Computed values

* titanium tungsten tin oxide (Ti₇WSnO) (C222₁), (001) slab: r²SCAN surface energy 1.92 J/m^2